Computed values

compound  symmetry  case  functional  remark  surface energy [J/m²]
MgPbSeTe  #160  (11-20)-oriented surface, slab thickness = 4.3 Å  DFT-PBE  -  0.16
CSi3  #156  (11-20)-oriented surface, slab thickness = 5.1 Å  DFT-PBE  -  0.90
SnGeTe2  Cm  (010) surface, 4.3 Å film  DFT-PBE  -  0.16
AlB2-type yttrium disilicide  -  (11-20)-oriented surface, slab thickness = 6.1 Å  DFT-PBEsol  -  0.83
Li3AgCl3Br  I4mm  (100) surface, 5.2 Å film  DFT-PBE  -  0.10
CoPt  #10  (001)-oriented surface, slab thickness = 6.5 Å  SevenNet-l3i5 (machine-learned potential)  -  2.00
Al2CeLaSi2  #44  (010)-oriented surface, slab thickness = 4.3 Å  DFT-PBEsol  doubtful: it includes the strain energy of another functional's geometry  1.31
NiB  Cmcm  (001) surface, 5.9 Å film  DFT-PBE  doubtful: it includes the strain energy of another functional's geometry  2.51